DFT results

We ran r²SCAN on Cu2Sn3 (R-3c) and found that its states at the Fermi level per eV per atom of its element (Cu 3d) is 0.093, its states at the Fermi level per eV per atom of its element (Sn 5s) is 0.078 and its states at the Fermi level per eV per atom of its element (Sn 5p) is 0.45.

When Hf6CuSn2 (P-62m) is calculated with r²SCAN, the states at the Fermi level per eV per atom of its element (Hf 5d) is 0.88, the states at the Fermi level per eV per atom of its element (Cu 3d) is 0.16, the states at the Fermi level per eV per atom of its element (Sn 5s) is 0.007 and the states at the Fermi level per eV per atom of its element (Sn 5p) is 0.17.

When B11 AgZr is calculated with r²SCAN, the states at the Fermi level per eV per atom of its element (Zr 4d) is 0.35 and the states at the Fermi level per eV per atom of its element (Ag 4d) is 0.020.

When Rh4TiZn3 (#139) is calculated with r²SCAN, the states at the Fermi level per eV per atom of its element (Ti 3d) is 0.40, the states at the Fermi level per eV per atom of its element (Rh 4d) is 0.49 and the states at the Fermi level per eV per atom of its element (Zn 3d) is 0.022.